Computed values

[harmonic transition-state theory on optB88-vdW//rev-vdW-DF2] carbon-depositing step CHC* → CH* + C* on the (111) face of platinum (remark: the same calculation in rev-vdW-DF2 missed its lab check on barriers): log10 of the forward rate constant in s⁻¹ (200 °C) = 4.4, log10 of the forward rate constant in s⁻¹ (300 °C) = 5.8, log10 of the forward rate constant in s⁻¹ (400 °C) = 6.7, log10 of the backward rate constant in s⁻¹ (300 °C, per site at unit coverages) = -1.0
[harmonic transition-state theory on rev-vdW-DF2] carbon-depositing step CCHCHCHC* → CHCHCHC* + C* on the (111) face of rhodium (remark: this method missed its lab check on barriers): log10 of the forward rate constant in s⁻¹ (200 °C) = -4.7, log10 of the forward rate constant in s⁻¹ (300 °C) = -1.6, log10 of the forward rate constant in s⁻¹ (400 °C) = 0.5, log10 of the backward rate constant in s⁻¹ (300 °C, per site at unit coverages) = 3.0
[harmonic transition-state theory on RPBE//rev-vdW-DF2] elementary step AlH(CH3)2* + CuI* → AlH(CH3)2I* + Cu* on Al-terminated θ-CuAl2(001) (remark: the surface itself rearranges): log10 of the forward rate constant in s⁻¹ (200 °C, per site at unit coverages) = 3.4, log10 of the forward rate constant in s⁻¹ (300 °C, per site at unit coverages) = 4.8, log10 of the forward rate constant in s⁻¹ (400 °C, per site at unit coverages) = 5.9, log10 of the backward rate constant in s⁻¹ (300 °C, per site at unit coverages) = 8.0
[harmonic transition-state theory on optB88-vdW//rev-vdW-DF2] SiCl2I2(a) → SiCl2I(a) + I(a) on the Si-terminated (10-12) face of NbSi2 (remark: the same calculation in rev-vdW-DF2 missed its lab check on barriers; the saddle is mainly another motion than the bond's breaking): log10 of the forward rate constant in s⁻¹ (200 °C) = 10.6, log10 of the forward rate constant in s⁻¹ (300 °C) = 10.9, log10 of the forward rate constant in s⁻¹ (400 °C) = 11.2, log10 of the backward rate constant in s⁻¹ (300 °C, per site at unit coverages) = -2.9, log10 of the reaction probability per collision from the gas (300 °C) = -0.4
[harmonic transition-state theory on optB88-vdW//rev-vdW-DF2] surface reaction CO(ads) → C(ads) + O(ads) on Mo(110) with 10.7 preadsorbed O atoms per nm², supercell area of 1.12 nm² (remark: the same calculation in rev-vdW-DF2 missed its lab check on clean surfaces' barriers; the layer has a lower arrangement that the search missed; the layer rearranges into a higher form than its reference, and a lower one may exist): log10 of the forward rate constant in s⁻¹ (200 °C) = -1.1, log10 of the forward rate constant in s⁻¹ (300 °C) = 1.1, log10 of the forward rate constant in s⁻¹ (400 °C) = 2.6, log10 of the backward rate constant in s⁻¹ (300 °C, per site at unit coverages) = -8.7
[harmonic transition-state theory on RPBE//rev-vdW-DF2] the reaction CNH* → CN* + H* on Al/Rh-terminated RhAl(110): log10 of the forward rate constant in s⁻¹ (200 °C) = 2.2, log10 of the forward rate constant in s⁻¹ (300 °C) = 4.0, log10 of the forward rate constant in s⁻¹ (400 °C) = 5.3, log10 of the backward rate constant in s⁻¹ (300 °C, per site at unit coverages) = 5.1
[harmonic transition-state theory on rev-vdW-DF2] elementary step Si2H6* → SiH3SiH2* + H* on the Ni-terminated (100) surface of δ-Ni2Si (axes b < a < c) (remark: this method missed its lab check on barriers; it probably has a faster way to split): log10 of the forward rate constant in s⁻¹ (200 °C) = 13.0, log10 of the forward rate constant in s⁻¹ (300 °C) = 13.1, log10 of the forward rate constant in s⁻¹ (400 °C) = 13.1, log10 of the reaction probability per collision from the gas (300 °C) = 0.0
[harmonic transition-state theory on r2SCAN+rVV10//rev-vdW-DF2] decomposition of surface-bound CHCH2CH2C to surface-bound CCH2CH2C and hydrogen adatom on Ru(0001) (remark: the same calculation in rev-vdW-DF2 missed its lab check on barriers): log10 of the forward rate constant in s⁻¹ (200 °C) = 12.6, log10 of the forward rate constant in s⁻¹ (300 °C) = 12.7, log10 of the forward rate constant in s⁻¹ (400 °C) = 12.8, log10 of the backward rate constant in s⁻¹ (300 °C, per site at unit coverages) = 7.9